Relaxed structures from a DFT study of Nb on Si's site at the threading edge (a-type) dislocation in SiC (P63mc)

They can include metastable forms and reference structures, such as a clean host or a free molecule. Learned potentials proposed many of the starting structures, and made any amorphous part.

The defect in the dipole's cell (C240NbSi239, charge -2, net moment 1 μB), relaxed in r2SCAN:
480
Lattice="13.9724 -16.1839 0.0157 16.7774 16.1839 -0.0009 0 0 10.0766" pbc="T T T"
Si 19.749 -5.745 0.019
Si 22.868 -5.728 0.026
Si 3.001 -3.274 0.006
Si 8.899 -3.328 0.008
Si 24.543 -3.033 0.036
Si 26.486 -0.395 0.038
Si 29.587 -0.438 0.019
Si 4.051 2.107 0.011
Si 7.654 2.1 0.021
Si 25.465 2.325 0.015
Si 28.49 2.259 0.014
Si 12.031 10.416 0.002
Si 16.8 13.045 0.003
Si 13.728 13.085 0.007
Si 21.282 -2.902 0.058
Si 4.798 -0.777 0.077
Si 7.104 -0.801 0.11
Si 19.158 -0.264 0.074
Si 23.304 -0.275 0.112
C 5.95 -3.477 1.849
C 16.866 2.386 1.847
C 19.736 2.59 1.815
C 22.647 2.565 1.842
C 14.849 -13.966 1.902
C 13.5 -11.272 1.9
C 16.631 -11.317 1.909
C 10.439 -11.236 1.892
C 9.005 -8.58 1.883
C 12.04 -8.598 1.893
C 15.116 -8.591 1.901
C 18.228 -8.576 1.908
C 21.33 -8.545 1.912
C 7.481 -6.006 1.875
C 10.501 -5.954 1.887
C 13.526 -5.903 1.894
C 16.609 -5.853 1.899
C 19.735 -5.757 1.918
C 22.88 -5.739 1.919
C 8.898 -3.357 1.884
C 3.014 -3.269 1.888
C 11.844 -3.22 1.894
C 14.873 -3.168 1.895
C 17.991 -3.071 1.9
C 24.574 -3.052 1.928
C 21.27 -2.957 1.93
C 7.277 -0.754 1.939
C 4.666 -0.69 1.925
C 1.831 -0.495 1.877
C 10.022 -0.541 1.883
C 12.958 -0.455 1.884
C 15.957 -0.396 1.88
C 26.529 -0.403 1.919
C 29.589 -0.442 1.904
C 18.968 -0.195 1.92
C 4.113 2.091 1.897
C 7.515 2.06 1.903
C 10.784 2.217 1.889
C 13.887 2.298 1.875
C 25.516 2.341 1.891
C 28.523 2.258 1.898
C 5.822 4.811 1.894
C 8.981 4.887 1.9
C 12.107 4.976 1.887
C 15.163 5.034 1.873
C 18.157 5.111 1.862
C 21.185 5.145 1.869
C 24.212 5.058 1.876
C 10.466 7.677 1.895
C 13.56 7.702 1.886
C 16.608 7.719 1.877
C 19.647 7.694 1.873
C 22.724 7.654 1.875
C 21.195 10.215 1.873
C 18.17 10.33 1.882
C 12.042 10.399 1.895
C 15.13 10.38 1.887
C 16.808 13.031 1.89
C 13.748 13.067 1.897
C 23.436 -0.221 1.97
Si 13.21 -14.859 2.531
Si 11.922 -12.157 2.528
Si 15.02 -12.184 2.525
Si 10.503 -9.484 2.525
Si 13.566 -9.492 2.527
Si 16.67 -9.497 2.527
Si 19.789 -9.509 2.527
Si 9.001 -6.853 2.522
Si 5.943 -6.819 2.52
Si 12.028 -6.832 2.524
Si 15.092 -6.786 2.525
Si 18.206 -6.721 2.529
Si 21.317 -6.672 2.534
Si 4.441 -4.254 2.515
Si 7.449 -4.294 2.515
Si 10.416 -4.205 2.521
Si 13.406 -4.115 2.522
Si 16.5 -4.037 2.523
Si 26.101 -3.986 2.544
Si 19.705 -3.863 2.534
Si 5.965 -1.78 2.511
Si 8.717 -1.611 2.521
Si 3.182 -1.509 2.533
Si 11.564 -1.434 2.518
Si 14.55 -1.374 2.513
Si 17.628 -1.268 2.511
Si 27.986 -1.338 2.54
Si 5.731 0.958 2.467
Si 9.298 1.186 2.502
Si 2.372 1.252 2.506
Si 12.451 1.321 2.508
Si 15.489 1.381 2.501
Si 26.923 1.365 2.534
Si 18.427 1.52 2.481
Si 23.945 1.481 2.525
Si 21.183 1.716 2.506
Si 4.214 3.91 2.501
Si 7.427 3.896 2.499
Si 10.6 4.021 2.507
Si 13.69 4.085 2.506
Si 16.71 4.146 2.498
Si 25.657 4.09 2.524
Si 22.674 4.247 2.518
Si 19.685 4.273 2.503
Si 8.928 6.727 2.516
Si 12.033 6.781 2.515
Si 15.1 6.806 2.511
Si 18.126 6.836 2.511
Si 21.179 6.846 2.517
Si 24.239 6.775 2.519
Si 19.658 9.412 2.518
Si 10.46 9.511 2.521
Si 13.574 9.491 2.518
Si 16.631 9.47 2.517
Si 18.257 12.076 2.521
Si 15.24 12.151 2.522
Si 17.055 14.805 2.519
Si 22.88 -3.857 2.556
Si 24.838 -1.26 2.562
Nb 21.148 -0.788 2.919
C 5.951 -1.867 4.328
C 21.138 1.64 4.32
C 13.263 -14.864 4.431
C 11.945 -12.166 4.424
C 15.037 -12.187 4.426
C 10.508 -9.496 4.416
C 13.572 -9.499 4.423
C 16.675 -9.498 4.429
C 19.79 -9.524 4.436
C 9 -6.868 4.406
C 5.941 -6.829 4.4
C 12.024 -6.846 4.416
C 15.085 -6.795 4.426
C 18.208 -6.722 4.437
C 21.32 -6.692 4.443
C 4.437 -4.281 4.387
C 7.45 -4.324 4.391
C 10.41 -4.233 4.404
C 13.382 -4.134 4.417
C 16.479 -4.051 4.428
C 26.155 -4.014 4.445
C 8.744 -1.689 4.401
C 3.228 -1.53 4.408
C 11.521 -1.462 4.413
C 14.495 -1.397 4.409
C 28.065 -1.356 4.435
C 17.548 -1.295 4.399
C 25.002 -1.308 4.448
C 5.665 1.046 4.414
C 9.265 1.18 4.42
C 2.411 1.257 4.418
C 12.389 1.308 4.412
C 15.418 1.364 4.401
C 23.999 1.433 4.422
C 26.984 1.353 4.429
C 18.329 1.552 4.371
C 4.216 3.919 4.411
C 7.415 3.869 4.414
C 10.583 4.007 4.412
C 13.666 4.069 4.406
C 16.681 4.145 4.395
C 25.671 4.07 4.42
C 22.674 4.21 4.397
C 19.67 4.269 4.382
C 8.923 6.708 4.42
C 12.033 6.762 4.415
C 15.095 6.798 4.406
C 18.121 6.832 4.396
C 21.178 6.838 4.395
C 24.237 6.763 4.405
C 19.658 9.401 4.396
C 10.485 9.472 4.426
C 13.59 9.476 4.416
C 16.641 9.463 4.405
C 15.276 12.138 4.414
C 18.279 12.067 4.401
C 17.114 14.789 4.415
C 22.983 -3.977 4.465
C 19.719 -3.837 4.451
C 22.052 -1.318 4.558
Si 18.967 -0.153 4.899
Si 14.876 -13.972 5.05
Si 10.441 -11.258 5.047
Si 13.509 -11.282 5.046
Si 16.635 -11.317 5.041
Si 8.998 -8.601 5.043
Si 12.039 -8.612 5.044
Si 15.116 -8.595 5.044
Si 18.233 -8.572 5.047
Si 21.331 -8.547 5.049
Si 7.476 -6.029 5.041
Si 10.494 -5.976 5.043
Si 13.517 -5.913 5.043
Si 16.605 -5.85 5.046
Si 5.947 -3.522 5.046
Si 8.889 -3.415 5.047
Si 3.04 -3.285 5.035
Si 11.819 -3.238 5.04
Si 14.849 -3.173 5.037
Si 17.983 -3.046 5.042
Si 4.783 -0.706 5.001
Si 12.907 -0.473 5.04
Si 15.924 -0.413 5.026
Si 7.509 2.02 5.037
Si 4.109 2.107 5.022
Si 10.761 2.209 5.034
Si 13.858 2.274 5.031
Si 16.831 2.372 5.027
Si 22.591 2.436 5.014
Si 19.741 2.517 4.998
Si 5.821 4.805 5.031
Si 8.974 4.867 5.026
Si 12.101 4.959 5.029
Si 15.155 5.019 5.027
Si 24.198 5.019 5.04
Si 18.155 5.087 5.025
Si 21.18 5.103 5.021
Si 22.717 7.634 5.037
Si 10.473 7.659 5.034
Si 13.564 7.689 5.034
Si 16.612 7.705 5.032
Si 19.648 7.675 5.032
Si 21.192 10.197 5.038
Si 18.181 10.318 5.034
Si 12.061 10.382 5.041
Si 15.145 10.37 5.037
Si 16.842 13.021 5.038
Si 13.789 13.059 5.041
Si 22.909 -5.776 5.057
Si 19.755 -5.728 5.051
Si 24.633 -3.074 5.063
Si 21.459 -2.964 5.102
Si 7.256 -1.008 5.093
Si 9.961 -0.559 5.061
Si 1.908 -0.505 5.058
Si 29.652 -0.453 5.059
Si 26.601 -0.42 5.058
Si 23.542 -0.336 5.065
Si 28.55 2.242 5.053
Si 25.523 2.294 5.056
C 18.959 -0.321 6.834
C 14.868 -13.966 6.944
C 13.506 -11.269 6.936
C 16.629 -11.309 6.937
C 10.444 -11.241 6.933
C 9.006 -8.574 6.923
C 12.04 -8.593 6.931
C 15.115 -8.587 6.938
C 18.233 -8.58 6.946
C 21.333 -8.552 6.949
C 7.482 -5.996 6.915
C 10.493 -5.942 6.924
C 13.519 -5.896 6.933
C 16.61 -5.851 6.943
C 5.949 -3.498 6.907
C 3.034 -3.28 6.904
C 8.866 -3.346 6.913
C 11.812 -3.216 6.924
C 14.857 -3.166 6.93
C 17.995 -3.074 6.942
C 5.127 -0.785 6.875
C 6.768 -0.808 6.889
C 2.033 -0.509 6.94
C 9.804 -0.546 6.938
C 12.871 -0.465 6.927
C 15.913 -0.416 6.915
C 29.68 -0.448 6.947
C 4.109 2.112 6.926
C 7.588 2.089 6.934
C 10.8 2.229 6.93
C 13.881 2.29 6.922
C 25.531 2.309 6.942
C 28.547 2.252 6.942
C 16.874 2.353 6.911
C 22.637 2.546 6.887
C 19.753 2.569 6.875
C 5.832 4.794 6.932
C 8.998 4.899 6.922
C 12.114 4.982 6.922
C 15.168 5.028 6.916
C 18.162 5.113 6.903
C 24.211 5.062 6.917
C 21.184 5.172 6.891
C 10.47 7.679 6.931
C 13.566 7.704 6.925
C 16.612 7.724 6.915
C 19.646 7.709 6.908
C 22.723 7.672 6.913
C 21.193 10.223 6.911
C 18.177 10.337 6.915
C 12.049 10.398 6.937
C 15.141 10.386 6.925
C 16.841 13.034 6.922
C 13.772 13.07 6.932
C 19.747 -5.749 6.952
C 22.878 -5.745 6.961
C 24.59 -3.06 6.965
C 21.306 -2.901 6.996
C 26.607 -0.412 6.952
C 23.584 -0.322 6.953
Si 4.573 -2.494 7.545
Si 19.51 -2.059 7.549
Si 17.336 0.572 7.529
Si 20.124 0.874 7.522
Si 15.335 3.246 7.55
Si 18.264 3.372 7.536
Si 21.198 3.469 7.535
Si 16.647 5.967 7.549
Si 19.661 5.986 7.549
Si 16.521 -13.111 7.57
Si 13.356 -13.047 7.571
Si 11.991 -10.366 7.566
Si 15.083 -10.389 7.566
Si 18.229 -10.431 7.567
Si 8.965 -10.312 7.564
Si 7.487 -7.713 7.561
Si 10.521 -7.699 7.563
Si 13.567 -7.687 7.564
Si 16.661 -7.668 7.566
Si 19.775 -7.61 7.57
Si 22.877 -7.586 7.577
Si 5.952 -5.183 7.562
Si 8.96 -5.093 7.566
Si 11.967 -5 7.561
Si 15.024 -4.961 7.561
Si 18.133 -4.882 7.564
Si 24.478 -4.858 7.581
Si 21.306 -4.777 7.593
Si 7.337 -2.544 7.568
Si 10.245 -2.327 7.562
Si 13.259 -2.254 7.557
Si 16.333 -2.197 7.555
Si 26.243 -2.184 7.582
Si 23.064 -2.066 7.603
Si 3.752 0.34 7.567
Si 8.088 0.337 7.584
Si 0.556 0.446 7.563
Si 11.239 0.452 7.564
Si 14.309 0.509 7.554
Si 25.163 0.545 7.6
Si 28.205 0.482 7.58
Si 22.343 0.851 7.559
Si 5.841 2.927 7.568
Si 9.133 3.093 7.555
Si 12.29 3.19 7.553
Si 27.074 3.177 7.573
Si 24.131 3.325 7.555
Si 7.391 5.776 7.554
Si 10.526 5.862 7.553
Si 13.621 5.915 7.551
Si 22.714 5.953 7.556
Si 21.186 8.507 7.556
Si 12.019 8.6 7.558
Si 15.096 8.613 7.554
Si 18.14 8.59 7.552
Si 19.722 11.157 7.555
Si 13.625 11.29 7.56
Si 16.697 11.263 7.556
Si 18.416 13.901 7.556
Si 15.371 13.962 7.559
C 8.959 -10.299 9.445
C 7.492 -7.693 9.441
C 5.957 -5.15 9.433
C 8.977 -5.073 9.449
C 4.516 -2.48 9.428
C 7.393 -2.502 9.435
C 3.563 0.368 9.435
C 8.28 0.375 9.441
C 11.34 0.476 9.445
C 14.387 0.531 9.444
C 17.448 0.603 9.426
C 20.403 0.885 9.423
C 22.034 0.867 9.446
C 12.324 3.21 9.45
C 15.368 3.273 9.432
C 24.108 3.34 9.423
C 18.296 3.392 9.402
C 21.204 3.531 9.4
C 13.63 5.931 9.446
C 16.656 5.981 9.434
C 19.664 6.013 9.428
C 22.722 5.98 9.432
C 21.192 8.525 9.437
C 15.093 8.623 9.447
C 18.136 8.603 9.44
C 19.709 11.166 9.444
C 16.681 11.275 9.45
C 18.367 13.914 9.448
C 14.433 -15.723 9.463
C 16.495 -13.102 9.473
C 13.324 -13.035 9.466
C 11.982 -10.354 9.458
C 15.075 -10.382 9.467
C 18.229 -10.436 9.474
C 10.525 -7.688 9.451
C 13.57 -7.676 9.461
C 16.665 -7.666 9.468
C 19.772 -7.61 9.476
C 22.875 -7.585 9.48
C 11.982 -4.983 9.456
C 15.039 -4.951 9.46
C 18.143 -4.879 9.468
C 21.302 -4.787 9.49
C 24.463 -4.85 9.483
C 10.292 -2.303 9.451
C 13.303 -2.237 9.454
C 16.375 -2.185 9.458
C 26.195 -2.177 9.483
C 19.555 -2.059 9.478
C 22.999 -2.071 9.514
C 28.126 0.496 9.471
C 25.033 0.566 9.49
C 5.846 2.883 9.466
C 9.162 3.108 9.462
C 27.044 3.196 9.457
C 7.391 5.772 9.461
C 10.534 5.872 9.458
C 12.015 8.609 9.457
C 13.608 11.299 9.456
C 15.325 13.971 9.455
Si 16.943 2.368 10.049
Si 19.818 2.565 10.046
Si 14.815 -13.961 10.089
Si 13.486 -11.262 10.086
Si 16.614 -11.304 10.088
Si 10.422 -11.232 10.085
Si 8.999 -8.567 10.081
Si 12.037 -8.585 10.083
Si 15.114 -8.578 10.084
Si 18.234 -8.574 10.086
Si 21.333 -8.54 10.09
Si 7.482 -5.975 10.08
Si 10.503 -5.934 10.081
Si 13.533 -5.882 10.081
Si 16.624 -5.835 10.082
Si 5.948 -3.436 10.063
Si 11.851 -3.195 10.082
Si 14.897 -3.143 10.08
Si 18.033 -3.048 10.083
Si 1.898 -0.497 10.071
Si 9.945 -0.521 10.08
Si 12.965 -0.444 10.076
Si 16.027 -0.385 10.073
Si 10.858 2.243 10.074
Si 13.945 2.306 10.066
Si 22.578 2.548 10.068
Si 5.833 4.795 10.07
Si 9.014 4.914 10.076
Si 12.135 4.996 10.071
Si 15.19 5.04 10.065
Si 18.186 5.112 10.063
Si 24.192 5.059 10.077
Si 21.188 5.187 10.076
Si 10.473 7.693 10.076
Si 13.568 7.715 10.072
Si 16.616 7.727 10.071
Si 19.649 7.719 10.074
Si 22.726 7.68 10.077
Si 21.196 10.242 10.076
Si 18.165 10.34 10.076
Si 15.125 10.395 10.076

The defect in the dipole's cell (C240NbSi239, charge -2, net moment 1 μB), relaxed in r2SCAN:
480
Lattice="13.9724 -16.1839 0.0157 16.7774 16.1839 -0.0009 0 0 10.0766" pbc="T T T"
Si 19.753 -5.718 0.016
Si 3.008 -3.278 0.006
Si 8.902 -3.332 0.01
Si 11.852 -3.196 0.01
Si 14.899 -3.138 0.012
Si 18.035 -3.04 0.021
Si 24.574 -3.044 0.013
Si 21.309 -2.876 0.019
Si 9.946 -0.521 0.007
Si 12.964 -0.441 0.006
Si 16.024 -0.379 0.012
Si 26.507 -0.405 0.015
Si 23.365 -0.293 0.041
Si 4.053 2.112 0.009
Si 7.652 2.103 0.022
Si 22.563 2.516 0.014
Si 21.185 5.168 0.01
Si 16.813 13.04 0
Si 4.804 -0.777 0.077
Si 7.108 -0.802 0.111
Si 19.154 -0.262 0.139
C 16.833 2.403 1.847
C 19.759 2.515 1.842
C 14.852 -13.965 1.899
C 10.43 -11.253 1.889
C 13.498 -11.275 1.898
C 16.632 -11.307 1.907
C 8.995 -8.602 1.885
C 12.036 -8.607 1.893
C 15.116 -8.586 1.901
C 18.236 -8.552 1.908
C 21.332 -8.522 1.91
C 7.481 -6.017 1.877
C 10.498 -5.966 1.889
C 13.525 -5.905 1.898
C 16.613 -5.839 1.903
C 19.761 -5.695 1.916
C 22.89 -5.717 1.908
C 5.955 -3.48 1.85
C 8.9 -3.365 1.886
C 3.022 -3.273 1.888
C 11.843 -3.225 1.898
C 14.873 -3.165 1.903
C 24.629 -3.075 1.906
C 17.996 -3.049 1.91
C 21.378 -2.829 1.907
C 7.282 -0.759 1.939
C 4.671 -0.689 1.926
C 1.84 -0.496 1.875
C 10.018 -0.543 1.886
C 12.943 -0.454 1.89
C 15.917 -0.39 1.889
C 26.57 -0.416 1.901
C 29.607 -0.447 1.897
C 23.547 -0.317 1.906
C 4.113 2.097 1.895
C 7.507 2.062 1.904
C 10.772 2.22 1.892
C 28.525 2.25 1.892
C 13.871 2.302 1.88
C 25.511 2.307 1.88
C 22.594 2.463 1.874
C 5.821 4.824 1.893
C 8.976 4.896 1.9
C 12.099 4.981 1.889
C 15.156 5.037 1.878
C 24.19 5.014 1.88
C 18.166 5.083 1.873
C 21.184 5.112 1.878
C 22.721 7.635 1.878
C 10.465 7.688 1.892
C 13.564 7.699 1.885
C 16.616 7.706 1.881
C 19.653 7.678 1.879
C 21.199 10.206 1.875
C 18.18 10.321 1.883
C 12.059 10.389 1.887
C 15.142 10.371 1.885
C 16.823 13.025 1.887
C 13.773 13.058 1.888
C 18.86 -0.154 1.97
Si 13.216 -14.862 2.526
Si 11.921 -12.164 2.524
Si 15.021 -12.181 2.523
Si 10.498 -9.497 2.524
Si 13.566 -9.493 2.526
Si 16.674 -9.483 2.526
Si 19.791 -9.492 2.525
Si 8.997 -6.869 2.524
Si 5.945 -6.835 2.522
Si 12.028 -6.838 2.526
Si 15.095 -6.779 2.528
Si 18.217 -6.686 2.53
Si 21.322 -6.644 2.53
Si 4.448 -4.261 2.515
Si 7.452 -4.302 2.517
Si 10.417 -4.214 2.524
Si 13.408 -4.115 2.528
Si 16.506 -4.021 2.534
Si 26.138 -4.005 2.533
Si 22.946 -3.856 2.535
Si 19.717 -3.773 2.543
Si 5.969 -1.781 2.511
Si 8.718 -1.618 2.522
Si 3.19 -1.511 2.533
Si 11.558 -1.435 2.523
Si 14.534 -1.369 2.527
Si 24.943 -1.3 2.535
Si 28.02 -1.349 2.53
Si 17.585 -1.247 2.549
Si 5.728 0.966 2.468
Si 9.29 1.184 2.505
Si 2.377 1.254 2.504
Si 12.44 1.322 2.513
Si 15.471 1.386 2.512
Si 23.949 1.447 2.52
Si 26.932 1.353 2.526
Si 18.372 1.539 2.506
Si 4.214 3.918 2.499
Si 7.423 3.903 2.499
Si 10.594 4.025 2.509
Si 13.683 4.088 2.511
Si 16.698 4.145 2.509
Si 25.648 4.066 2.52
Si 19.693 4.223 2.518
Si 22.648 4.178 2.526
Si 8.927 6.738 2.514
Si 24.228 6.743 2.521
Si 12.033 6.785 2.514
Si 15.101 6.802 2.515
Si 18.133 6.815 2.517
Si 21.18 6.819 2.523
Si 19.666 9.398 2.521
Si 10.471 9.518 2.516
Si 13.586 9.482 2.516
Si 16.642 9.458 2.518
Si 15.26 12.141 2.518
Si 18.269 12.068 2.521
Si 17.07 14.801 2.515
Si 21.788 -0.904 2.577
Si 21.138 1.487 2.553
C 5.956 -1.867 4.329
C 13.259 -14.867 4.426
C 11.941 -12.172 4.42
C 15.037 -12.186 4.423
C 10.505 -9.507 4.416
C 13.573 -9.501 4.422
C 16.678 -9.489 4.429
C 19.793 -9.51 4.435
C 9 -6.88 4.408
C 12.026 -6.852 4.418
C 5.945 -6.837 4.403
C 15.089 -6.789 4.428
C 18.216 -6.703 4.437
C 21.325 -6.666 4.438
C 4.443 -4.286 4.388
C 7.454 -4.33 4.393
C 10.414 -4.241 4.407
C 13.386 -4.131 4.423
C 16.486 -4.036 4.438
C 26.164 -4.011 4.434
C 22.981 -3.919 4.446
C 8.751 -1.697 4.403
C 3.233 -1.531 4.408
C 11.526 -1.462 4.418
C 14.509 -1.385 4.423
C 28.055 -1.358 4.426
C 17.573 -1.266 4.41
C 24.95 -1.304 4.428
C 5.658 1.052 4.414
C 9.259 1.179 4.422
C 2.41 1.258 4.415
C 12.381 1.31 4.418
C 26.968 1.345 4.421
C 15.409 1.372 4.412
C 23.959 1.42 4.41
C 18.317 1.604 4.355
C 21.06 1.604 4.396
C 4.216 3.926 4.41
C 7.412 3.874 4.414
C 10.577 4.012 4.413
C 13.658 4.075 4.411
C 25.66 4.053 4.415
C 16.67 4.15 4.406
C 22.653 4.181 4.404
C 19.663 4.293 4.395
C 8.921 6.72 4.418
C 24.231 6.741 4.408
C 12.028 6.772 4.415
C 15.092 6.801 4.409
C 18.118 6.834 4.401
C 21.181 6.832 4.4
C 19.663 9.395 4.399
C 10.482 9.495 4.421
C 13.594 9.478 4.414
C 16.645 9.462 4.406
C 15.284 12.136 4.41
C 18.287 12.063 4.401
C 17.115 14.787 4.412
C 19.727 -3.801 4.45
C 21.752 -1.137 4.452
Nb 19.571 -0.266 4.71
Si 14.875 -13.972 5.046
Si 10.433 -11.269 5.044
Si 13.507 -11.283 5.043
Si 16.637 -11.31 5.039
Si 8.993 -8.616 5.043
Si 12.037 -8.617 5.044
Si 15.117 -8.589 5.044
Si 18.237 -8.558 5.046
Si 21.332 -8.532 5.046
Si 7.478 -6.036 5.043
Si 10.494 -5.984 5.045
Si 13.518 -5.911 5.046
Si 19.758 -5.703 5.048
Si 22.907 -5.742 5.05
Si 5.952 -3.525 5.047
Si 8.895 -3.422 5.049
Si 3.047 -3.288 5.035
Si 11.822 -3.239 5.044
Si 14.852 -3.159 5.044
Si 4.789 -0.703 5.001
Si 12.917 -0.471 5.046
Si 15.97 -0.403 5.032
Si 26.58 -0.425 5.046
Si 23.441 -0.332 5.026
Si 7.505 2.021 5.038
Si 4.11 2.112 5.02
Si 10.757 2.21 5.037
Si 28.543 2.236 5.046
Si 13.854 2.276 5.036
Si 25.499 2.28 5.046
Si 16.833 2.366 5.036
Si 22.538 2.414 5.026
Si 19.69 2.55 5.021
Si 5.821 4.814 5.029
Si 8.971 4.873 5.026
Si 12.096 4.964 5.031
Si 15.149 5.02 5.033
Si 24.182 4.995 5.04
Si 18.145 5.09 5.032
Si 21.173 5.1 5.03
Si 22.717 7.625 5.04
Si 10.47 7.671 5.032
Si 13.565 7.69 5.034
Si 16.612 7.704 5.035
Si 19.649 7.668 5.036
Si 21.197 10.191 5.04
Si 18.187 10.314 5.035
Si 12.069 10.386 5.036
Si 15.152 10.368 5.036
Si 16.851 13.018 5.036
Si 13.799 13.057 5.034
Si 16.609 -5.837 5.05
Si 24.646 -3.068 5.052
Si 17.979 -3.004 5.058
Si 21.431 -2.902 5.058
Si 7.266 -1.019 5.097
Si 9.964 -0.561 5.064
Si 1.913 -0.506 5.056
Si 29.651 -0.455 5.053
C 14.867 -13.967 6.94
C 10.437 -11.251 6.93
C 13.503 -11.271 6.934
C 16.628 -11.304 6.935
C 9.003 -8.585 6.924
C 12.038 -8.599 6.931
C 15.115 -8.585 6.938
C 18.235 -8.568 6.945
C 21.333 -8.537 6.946
C 7.484 -6.003 6.918
C 10.493 -5.949 6.927
C 13.519 -5.897 6.936
C 16.611 -5.846 6.946
C 19.753 -5.728 6.949
C 5.953 -3.502 6.908
C 8.869 -3.351 6.916
C 3.041 -3.284 6.905
C 11.813 -3.217 6.929
C 14.858 -3.162 6.937
C 5.13 -0.786 6.875
C 6.771 -0.809 6.889
C 2.037 -0.51 6.938
C 9.805 -0.546 6.941
C 12.872 -0.463 6.933
C 29.681 -0.452 6.941
C 15.92 -0.413 6.926
C 18.962 -0.355 6.877
C 26.601 -0.42 6.936
C 23.546 -0.337 6.915
C 4.109 2.116 6.924
C 7.585 2.093 6.935
C 10.794 2.232 6.933
C 28.541 2.246 6.935
C 13.874 2.293 6.927
C 25.516 2.298 6.931
C 16.867 2.351 6.926
C 22.622 2.532 6.896
C 19.736 2.572 6.902
C 5.831 4.804 6.931
C 8.994 4.907 6.922
C 12.109 4.987 6.924
C 15.164 5.03 6.921
C 24.203 5.045 6.92
C 18.157 5.111 6.913
C 21.181 5.163 6.902
C 10.47 7.688 6.928
C 13.568 7.705 6.925
C 16.614 7.722 6.919
C 19.648 7.702 6.912
C 22.724 7.662 6.916
C 21.197 10.217 6.913
C 18.183 10.332 6.915
C 12.057 10.399 6.93
C 15.148 10.383 6.924
C 16.849 13.03 6.919
C 13.783 13.066 6.925
C 22.884 -5.728 6.952
C 17.994 -3.072 6.957
C 24.606 -3.062 6.95
C 21.324 -2.874 6.968
Si 4.578 -2.496 7.546
Si 17.359 0.56 7.532
Si 20.095 0.869 7.546
Si 16.522 -13.107 7.568
Si 13.354 -13.05 7.566
Si 11.985 -10.371 7.564
Si 15.08 -10.387 7.564
Si 18.229 -10.421 7.566
Si 8.956 -10.324 7.564
Si 7.486 -7.721 7.563
Si 10.518 -7.707 7.565
Si 13.565 -7.687 7.565
Si 16.66 -7.661 7.567
Si 19.777 -7.592 7.567
Si 22.878 -7.574 7.57
Si 5.956 -5.188 7.564
Si 8.961 -5.098 7.568
Si 11.967 -5.002 7.564
Si 15.023 -4.956 7.565
Si 18.131 -4.871 7.568
Si 24.491 -4.857 7.569
Si 21.314 -4.751 7.575
Si 7.341 -2.547 7.57
Si 10.247 -2.328 7.565
Si 13.26 -2.251 7.562
Si 16.334 -2.189 7.565
Si 26.255 -2.191 7.569
Si 23.073 -2.076 7.576
Si 19.496 -2.042 7.579
Si 3.757 0.341 7.565
Si 8.09 0.339 7.585
Si 0.56 0.445 7.559
Si 11.241 0.454 7.567
Si 14.316 0.511 7.558
Si 25.149 0.532 7.563
Si 28.206 0.477 7.568
Si 22.317 0.84 7.561
Si 5.842 2.933 7.567
Si 9.13 3.097 7.556
Si 12.286 3.192 7.556
Si 15.331 3.244 7.555
Si 27.065 3.167 7.565
Si 24.115 3.31 7.559
Si 18.251 3.371 7.558
Si 21.185 3.46 7.551
Si 7.39 5.786 7.552
Si 10.524 5.867 7.552
Si 13.62 5.914 7.553
Si 22.709 5.943 7.561
Si 16.645 5.964 7.556
Si 19.658 5.979 7.557
Si 21.188 8.5 7.559
Si 12.024 8.6 7.554
Si 15.1 8.609 7.555
Si 18.143 8.584 7.555
Si 19.728 11.153 7.556
Si 13.636 11.287 7.554
Si 16.705 11.259 7.555
Si 18.424 13.899 7.555
Si 15.381 13.958 7.553
C 8.95 -10.315 9.447
C 7.49 -7.702 9.443
C 5.96 -5.155 9.435
C 4.521 -2.481 9.429
C 7.397 -2.504 9.437
C 3.569 0.369 9.434
C 8.279 0.378 9.442
C 11.337 0.479 9.449
C 14.384 0.534 9.449
C 17.453 0.601 9.446
C 15.361 3.274 9.435
C 24.094 3.316 9.434
C 18.298 3.382 9.424
C 21.203 3.511 9.416
C 13.628 5.93 9.448
C 16.658 5.974 9.441
C 19.665 6.002 9.436
C 22.718 5.965 9.438
C 21.194 8.517 9.44
C 15.099 8.618 9.448
C 18.141 8.595 9.443
C 19.715 11.161 9.445
C 16.69 11.27 9.449
C 18.376 13.912 9.446
C 15.338 13.967 9.449
C 14.44 -15.725 9.458
C 16.495 -13.098 9.471
C 13.323 -13.038 9.461
C 11.976 -10.361 9.457
C 15.072 -10.38 9.466
C 18.229 -10.424 9.473
C 10.52 -7.697 9.453
C 13.566 -7.678 9.462
C 16.663 -7.66 9.469
C 19.775 -7.589 9.475
C 22.877 -7.571 9.475
C 8.977 -5.079 9.451
C 11.98 -4.987 9.46
C 15.038 -4.948 9.465
C 18.144 -4.871 9.472
C 24.479 -4.854 9.47
C 21.313 -4.759 9.483
C 10.293 -2.304 9.454
C 13.304 -2.237 9.461
C 16.379 -2.182 9.469
C 26.216 -2.185 9.469
C 19.572 -2.064 9.511
C 23.034 -2.081 9.479
C 25.046 0.55 9.458
C 28.135 0.488 9.46
C 22.046 0.838 9.452
C 20.413 0.861 9.451
C 5.844 2.892 9.465
C 9.156 3.115 9.464
C 12.317 3.214 9.453
C 27.039 3.183 9.45
C 7.389 5.786 9.46
C 10.53 5.88 9.457
C 12.021 8.608 9.453
C 13.62 11.294 9.451
Si 14.818 -13.961 10.085
Si 13.483 -11.264 10.084
Si 16.614 -11.297 10.086
Si 10.416 -11.242 10.082
Si 8.994 -8.58 10.082
Si 12.034 -8.59 10.083
Si 15.113 -8.575 10.084
Si 18.235 -8.558 10.085
Si 21.333 -8.525 10.087
Si 7.483 -5.983 10.082
Si 10.502 -5.941 10.083
Si 13.533 -5.882 10.084
Si 16.624 -5.827 10.085
Si 22.877 -5.716 10.087
Si 5.952 -3.44 10.065
Si 1.907 -0.498 10.068
Si 29.599 -0.442 10.088
Si 10.853 2.246 10.078
Si 13.94 2.307 10.071
Si 25.463 2.31 10.079
Si 28.491 2.254 10.083
Si 16.935 2.366 10.059
Si 19.819 2.542 10.072
Si 5.831 4.806 10.07
Si 9.01 4.921 10.076
Si 12.131 4.999 10.073
Si 15.188 5.036 10.07
Si 24.182 5.038 10.081
Si 18.187 5.099 10.076
Si 10.474 7.699 10.072
Si 13.572 7.711 10.072
Si 16.621 7.718 10.075
Si 19.653 7.707 10.079
Si 22.725 7.667 10.08
Si 21.201 10.234 10.078
Si 18.173 10.333 10.077
Si 12.045 10.409 10.071
Si 15.136 10.387 10.074
Si 13.748 13.077 10.075
